Calculated properties

Compound & System & Method & Remark & Shortest Ta-Ta distance across the vacancy [Å] \\
\hline
a C vacancy in a stack of monoclinic HfO2(001) between TaC(001) electrodes & 4.4 Å inside the electrode from interface 1, at a site bonded to 6 Ta, 7.5×10¹³ per cm² & r²SCAN & one site in one model & 3.22 \\